Simulation summary

Q: What does transition-state theory on HSE06-D3(BJ)//r²SCAN+rVV10 give for MoO2Cl2 adsorbed on a full inhibitor layer of ethanol (bound by EtOH + OH* → C2H5O* + H2O; 3.4 per nm²) on amorphous SiO2 with 4.1 OH/nm² (slab cell with a surface area of 1.45 nm²) (remark: not checked against measurements; one patch of a glass that a learned potential made; the slab has a lower form; with estimated vibrations)?
A: The base-10 logarithm of the rate constant for desorption of the intact molecule in s⁻¹ at 250 °C is 11.1, the base-10 logarithm of the rate constant for desorption of the intact molecule in s⁻¹ at 400 °C is 12.3 and the base-10 logarithm of the rate constant for desorption of the intact molecule in s⁻¹ at 550 °C is 13.0.

Q: What does transition-state theory on r²SCAN+rVV10 give for methoxo(methyl)bis(methylcyclopentadienyl)hafnium adsorbed on a full inhibitor layer of 3-hexyne (bound by hexyne → C6H9* + ½ H2; 3.2 per nm²), less one molecule per cell, on bare ruthenium(0001) (slab cell with a surface area of 1.57 nm²) (remark: not checked against measurements; with estimated vibrations)?
A: The base-10 logarithm of the rate constant for desorption of the intact molecule in s⁻¹ at 150 °C is 11.8.

Q: What does transition-state theory on optB88-vdW//r²SCAN+rVV10 give for tetrakis(dimethylamido)hafnium adsorbed on a full inhibitor layer of trimethoxy(propyl)silane (bound by Si(nPr)(OMe)3 + H* → SiC5H13O2* + CH4O; 2.3 per nm²) on hydroxylated m-ZrO2(-111) with 4.5 bridging OH/nm² (slab cell with a surface area of 1.33 nm²) (remark: not checked against measurements; with estimated vibrations)?
A: The base-10 logarithm of the rate constant for desorption of the intact molecule in s⁻¹ at 150 °C is 10.8 and the base-10 logarithm of the rate constant for desorption of the intact molecule in s⁻¹ at 250 °C is 12.4.

Q: What does transition-state theory on ωB97M-V//r²SCAN+rVV10 give for H2 adsorbed on a full inhibitor layer of methanesulfonic acid (bound by MeSO3H + NH2* → CH3SO3* + NH3; 3.4 per nm²) on a-Si3N4 with an areal density of 4.3 per nm² for NH2 and 4.3 per nm² for NH (slab cell with a surface area of 1.16 nm²) (remark: r2SCAN+rVV10 missed its lab check on layers' densities and losses; one patch of a glass that a learned potential made; the slab has a lower form)?
A: The base-10 logarithm of the rate constant for desorption of the intact molecule in s⁻¹ at 150 °C is 12.8, the base-10 logarithm of the rate constant for desorption of the intact molecule in s⁻¹ at 250 °C is 12.8, the base-10 logarithm of the rate constant for desorption of the intact molecule in s⁻¹ at 350 °C is 12.8 and the base-10 logarithm of the rate constant for desorption of the intact molecule in s⁻¹ at 450 °C is 12.7.

Q: What does transition-state theory on r²SCAN+rVV10 give for (dimethylamino)trimethylsilane adsorbed on Ge(100)-(2×1) with two H per dimer, one on each dimer atom (slab cell with a surface area of 1.28 nm²) (remark: not checked against measurements)?
A: The base-10 logarithm of the rate constant for desorption of the intact molecule in s⁻¹ at 150 °C is 12.5.

Task: estimate the transition-state theory on optB88-vdW//r²SCAN+rVV10 result for Mo(CO)6 adsorbed on a full inhibitor layer of 2,2,6,6-tetramethyl-3,5-heptanedione (enol) (bound by Hthd → C11H19O2* + ½ H2; 1.3 per nm²) on bare Mo(110) (1.54 nm² cell) (remark: not checked against measurements; it binds more strongly between the inhibitors; with estimated vibrations).
Answer: base-10 logarithm of the rate constant for desorption of the intact molecule in s⁻¹ at 150 °C 11.7

Q: What does transition-state theory on ωB97M-V//r²SCAN+rVV10 give for tetrakis(ethylmethylamido)hafnium adsorbed on a full inhibitor layer of trimethoxy(propyl)silane (bound by Si(nPr)(OMe)3 + H* → SiC5H13O2* + CH4O; 2.5 per nm²) on amorphous HfO2 with 6.7 OH per nm² (1.19 nm² cell) (remark: not checked against measurements; one patch of a glass that a learned potential made; with estimated vibrations)?
A: The base-10 logarithm of the rate constant for desorption of the intact molecule in s⁻¹ at 150 °C is 11.7.

Task: estimate the transition-state theory on r²SCAN+rVV10 result for tricarbonyl(trimethylenemethane)ruthenium adsorbed on a full inhibitor layer of ethanethiol (bound by EtSH → C2H5S* + ½ H2; 6.1 per nm²), less one molecule per cell, on bare Cu(111) (1.48 nm² cell) (remark: not checked against measurements; with estimated vibrations).
Answer: base-10 logarithm of the rate constant for desorption of the intact molecule in s⁻¹ at 150 °C 12.6

Q: What does transition-state theory on r²SCAN+rVV10 give for tetrakis(dimethylamido)molybdenum adsorbed on a full inhibitor layer of bis(dimethylamino)dimethylsilane (bound by SiMe2(NMe2)2 → SiC4H12N* + C2H6N*; 1.3 per nm²) on bare tungsten(110) (slab cell with a surface area of 1.48 nm²) (remark: not checked against measurements; with estimated vibrations)?
A: The base-10 logarithm of the rate constant for desorption of the intact molecule in s⁻¹ at 150 °C is 12.0.

Task: estimate the transition-state theory on optB88-vdW//r²SCAN+rVV10 result for tricarbonyl(trimethylenemethane)ruthenium adsorbed on a full inhibitor layer of ethanethiol (bound by EtSH → C2H5S* + ½ H2; 5.0 per nm²) on bare TiN(100) (1.78 nm² cell) (remark: not checked against measurements; its electronic state is in doubt; with estimated vibrations).
Answer: base-10 logarithm of the rate constant for desorption of the intact molecule in s⁻¹ at 150 °C 12.5

Task: estimate the transition-state theory on rev-vdW-DF2//r²SCAN+rVV10 result for HfCl4 adsorbed on a full inhibitor layer of pyridine (bound by pyridine → C5H4N* + H*; 3.8 per nm²) on clean (001) surface of C54-type TiSi2 (slab cell with a surface area of 1.57 nm²) (remark: not checked against measurements; the slab has a lower form; with estimated vibrations).
Answer: base-10 logarithm of the rate constant for desorption of the intact molecule in s⁻¹ at 150 °C 12.7

Q: What does transition-state theory on HSE06-D3(BJ)//r²SCAN+rVV10 give for H2 adsorbed on amorphous MoO3 with 4.1 OH/nm² (model of the native oxide on Mo) (slab cell with a surface area of 1.46 nm²) (remark: not checked against measurements; one patch of a glass that a learned potential made)?
A: The base-10 logarithm of the rate constant for desorption of the intact molecule in s⁻¹ at 150 °C is 12.6, the base-10 logarithm of the rate constant for desorption of the intact molecule in s⁻¹ at 250 °C is 12.7, the base-10 logarithm of the rate constant for desorption of the intact molecule in s⁻¹ at 350 °C is 12.8 and the base-10 logarithm of the rate constant for desorption of the intact molecule in s⁻¹ at 450 °C is 12.9.

Task: estimate the transition-state theory on rev-vdW-DF2//r²SCAN+rVV10 result for bis(ethylcyclopentadienyl)ruthenium adsorbed on a full inhibitor layer of acetic acid (bound by AcOH → C2H3O2* + ½ H2; 6.8 per nm²) on bare Co(0001) (1.47 nm² cell) (remark: not checked against measurements; with estimated vibrations).
Answer: base-10 logarithm of the rate constant for desorption of the intact molecule in s⁻¹ at 150 °C 12.7

Q: What does transition-state theory on optB88-vdW//r²SCAN+rVV10 give for (dimethylamino)trimethylsilane adsorbed on Si(100)-(2×1) with two H per dimer, one on each dimer atom (slab cell with a surface area of 1.18 nm²) (remark: not checked against measurements)?
A: The base-10 logarithm of the rate constant for desorption of the intact molecule in s⁻¹ at 150 °C is 10.9, the base-10 logarithm of the rate constant for desorption of the intact molecule in s⁻¹ at 250 °C is 12.0 and the base-10 logarithm of the rate constant for desorption of the intact molecule in s⁻¹ at 350 °C is 12.8.

Q: What does transition-state theory on optB88-vdW//r²SCAN+rVV10 give for MoO2Cl2 adsorbed on a full inhibitor layer of 1-octanethiol (bound by OctSH + OH* → C8H17S* + H2O; 4.5 per nm²) on amorphous Al2O3 with 7.2 OH/nm² (slab cell with a surface area of 1.11 nm²) (remark: not checked against measurements; one patch of a glass that a learned potential made; the slab has a lower form; with estimated vibrations)?
A: The base-10 logarithm of the rate constant for desorption of the intact molecule in s⁻¹ at 250 °C is 12.9.

Task: estimate the transition-state theory on ωB97M-V//r²SCAN+rVV10 result for SiH2Cl2 adsorbed on 2×1 reconstruction of the Si0.5Ge0.5 (100) surface terminated with one hydrogen per dimerized atom (slab cell with a surface area of 1.22 nm²) (remark: not checked against measurements; one random arrangement of the alloy).
Answer: base-10 logarithm of the rate constant for desorption of the intact molecule in s⁻¹ at 150 °C 12.4

Q: What does transition-state theory on HSE06-D3(BJ)//r²SCAN+rVV10 give for MoO2Cl2 adsorbed on a full inhibitor layer of butylphosphonic acid (bound by BuPO3H2 + OH* → PC4H10O3* + H2O; 4.7 per nm²) on amorphous Ta2O5 with 4.7 OH/nm² (slab cell with a surface area of 1.27 nm²) (remark: not checked against measurements; one patch of a glass that a learned potential made; the slab has a lower form; with estimated vibrations)?
A: The base-10 logarithm of the rate constant for desorption of the intact molecule in s⁻¹ at 250 °C is 12.2 and the base-10 logarithm of the rate constant for desorption of the intact molecule in s⁻¹ at 400 °C is 13.1.

Task: estimate the transition-state theory on optB88-vdW//r²SCAN+rVV10 result for MoO2Br2 adsorbed on NH2/NH3-terminated AlN(0001), with NH2 on 3/4 and NH3 on 1/4 of the topmost Al atoms (slab cell with a surface area of 1.00 nm²) (remark: not checked against measurements; includes a surface proton's move; the polar slab has an unscreened field).
Answer: base-10 logarithm of the rate constant for desorption of the intact molecule in s⁻¹ at 150 °C 12.1

Task: estimate the transition-state theory on rev-vdW-DF2//r²SCAN+rVV10 result for bis(ethylcyclopentadienyl)ruthenium adsorbed on a full inhibitor layer of 3-hexyne (bound by hexyne + H* → C6H11*; 2.7 per nm²) on amorphous TiO2 with 4.1 OH/nm² (slab cell with a surface area of 1.46 nm²) (remark: not checked against measurements; one patch of a glass that a learned potential made; with estimated vibrations).
Answer: base-10 logarithm of the rate constant for desorption of the intact molecule in s⁻¹ at 150 °C 12.6